RhPtSn$_{4}$ in #123 by r2SCAN → Rh 4d electron count per atom (filled states) 8.5, centroid of the occupied Rh 4d PDOS (E$_{F}$ = 0) -2.81 eV, Pt 5d electron count per atom (filled states) 9.0, centroid of the occupied Pt 5d PDOS (E$_{F}$ = 0) -4.06 eV, Sn 5s electron count per atom (filled states) 1.4, centroid of the occupied Sn 5s PDOS (E$_{F}$ = 0) -7.77 eV
C30H37NO6 in P1 by r2SCAN+rVV10 → N 2p electron count per atom (filled states) 3.5, N 2p-band center vs. VBM (occupied states) -3.65 eV
pyroxene-type FeGeO$_{3}$ by r2SCAN+U → Fe 3d electron count per atom (filled states) 6.2, Fe 3d-band center vs. VBM (occupied states) -3.47 eV, Ge 4s electron count per atom (filled states) 0.5, Ge 4s-band center vs. VBM (occupied states) -9.50 eV, Ge 4p electron count per atom (filled states) 1.0, Ge 4p-band center vs. VBM (occupied states) -6.42 eV
BaAg$_{2}$CuV$_{2}$O$_{8}$ in #2 by r2SCAN → V 3d electron count per atom (filled states) 3.0, V 3d-band center vs. VBM (occupied states) -4.01 eV, O 2p electron count per atom (filled states) 4.9, O 2p-band center vs. VBM (occupied states) -3.23 eV
WNBr$_{3}$ in #2 by r2SCAN+rVV10 → W 5d electron count per atom (filled states) 3.7, W 5d-band center vs. VBM (occupied states) -3.55 eV, N 2p electron count per atom (filled states) 3.8, N 2p-band center vs. VBM (occupied states) -3.40 eV, Br 4p electron count per atom (filled states) 5.2, Br 4p-band center vs. VBM (occupied states) -1.72 eV
Pd$_{3}$Au$_{13}$ in #38 by r2SCAN → Pd 4d electron count per atom (filled states) 9.5, centroid of the occupied Pd 4d PDOS (E$_{F}$ = 0) -2.09 eV, Au 5d electron count per atom (filled states) 9.8, centroid of the occupied Au 5d PDOS (E$_{F}$ = 0) -4.16 eV
C$_{12}$H$_{12}$N$_{2}$O$_{2}$S in #2 by r2SCAN+rVV10 → C 2p electron count per atom (filled states) 2.6, C 2p-band center vs. VBM (occupied states) -5.25 eV, H 1s electron count per atom (filled states) 0.7, H 1s-band center vs. VBM (occupied states) -5.53 eV, O 2p electron count per atom (filled states) 4.7, O 2p-band center vs. VBM (occupied states) -4.01 eV
Na$_{2}$AgUSe$_{4}$ in #10 by r2SCAN+rVV10 → Ag 4d electron count per atom (filled states) 9.8, centroid of the occupied Ag 4d PDOS (E$_{F}$ = 0) -3.59 eV, U 6d electron count per atom (filled states) 2.5, U 5f electron count per atom (filled states) 2.9, centroid of the occupied U 5f PDOS (E$_{F}$ = 0) -1.03 eV, Se 4p electron count per atom (filled states) 4.7
K$_{4}$BaV$_{6}$O$_{18}$ in #161 by r2SCAN → O 2p electron count per atom (filled states) 4.8, O 2p-band center vs. VBM (occupied states) -1.76 eV
YScAg$_{4}$ in #65 by r2SCAN → Y 4d electron count per atom (filled states) 2.4, centroid of the occupied Y 4d PDOS (E$_{F}$ = 0) -2.30 eV, Sc 3d electron count per atom (filled states) 1.8, centroid of the occupied Sc 3d PDOS (E$_{F}$ = 0) -1.82 eV, Ag 4d electron count per atom (filled states) 9.8, centroid of the occupied Ag 4d PDOS (E$_{F}$ = 0) -5.21 eV
C$_{12}$H$_{12}$Br$_{2}$CuN$_{2}$ in #15 by r2SCAN+rVV10 → C 2p electron count per atom (filled states) 2.7, C 2p-band center vs. VBM (occupied states) -5.48 eV, Br 4p electron count per atom (filled states) 5.6, Br 4p-band center vs. VBM (occupied states) -1.47 eV
Sc2Rh5SiB2 in P4/mbm by r2SCAN → Sc 3d electron count per atom (filled states) 1.8, centroid of the occupied Sc 3d PDOS (E$_{F}$ = 0) -3.17 eV, Rh 4d electron count per atom (filled states) 8.3, centroid of the occupied Rh 4d PDOS (E$_{F}$ = 0) -3.54 eV, Si 3p electron count per atom (filled states) 2.8, centroid of the occupied Si 3p PDOS (E$_{F}$ = 0) -4.49 eV